[Boltzmann equation in r2SCAN+D4] silicon monotelluride [No. 36]: wave-like tunneling fraction of the lattice thermal conductivity at 300 K from the Boltzmann transport equation with r2SCAN = 0.24 %, κl,avg (300 K, phonon BTE, r2SCAN) = 9.71 W/(m K), mean relative phonon linewidth at 300 K (dispersion-corrected r2SCAN) = 0.8 %, lattice thermal conductivity along the least conductive direction at 300 K (dispersion-corrected r2SCAN) = 1.34 W/(m K), lattice thermal conductivity anisotropy ratio κ_max/κ_min at 300 K (BTE, r2SCAN) = 10.59
[HSE06 with spin-orbit coupling] lithium potassium sulfate [No. 33]: calculated band gap = 7.35 eV
[PBEsol] neodymium cobalt germanide NdCo2Ge2 [No. 139] (remark: 4f moments left out): net magnetization = 0.00 μ_B/atom
[r2SCAN] Li2ZnNb4O12 [P1]: incompressibility = 120 GPa
[r2SCAN with independent particles and HSE06's gap, at long wavelengths] spinel ZnGa2O4 [Fd-3m], gap: HSE06, wavelength: 589, thickness: 500: static refractive index in the independent-particle approximation = 1.875, long-wavelength birefringence in the independent-particle approximation = 0.000; vs lab value: refractive index 2.074 (spinel, single crystal, at 300 nm, ellipsometry)
[r2SCAN] beta-Gd2B4O9(10-1) surface: VBM depth below vacuum = 7.23 eV
[r2SCAN] holmium platinum boride Ho2Pt8B [No. 6]: ρ(300 K) = 56.6 micro-ohm cm
[r2SCAN+U] gold chromium oxide AuCrO4 [No. 2]: incompressibility = 118 GPa